Simulation summary

We ran r2SCAN on BiPd2Sb [#57] and found that its average Bader volume of Pd is 19.1 Å³, its average Bader volume of Bi is 25.4 Å³ and its average Bader volume of Sb is 22.8 Å³.

When InAuCa4N2 [#38] is calculated with r2SCAN, the average Bader volume of Ca is 14.3 Å³, the average Bader volume of Au is 35.2 Å³, the average Bader volume of In is 33.3 Å³ and the average Bader volume of N is 20.9 Å³.

When Ru5MnSi4 [#123] is calculated with r2SCAN, the average Bader volume of Mn is 10.4 Å³, the average Bader volume of Ru is 15.5 Å³ and the average Bader volume of Si is 9.5 Å³.

When C5H8N2O5 [P-1] is calculated with r2SCAN+rVV10, the average Bader volume of C is 5.6 Å³, the average Bader volume of H is 3.4 Å³, the average Bader volume of O is 16.2 Å³ and the average Bader volume of N is 14.5 Å³.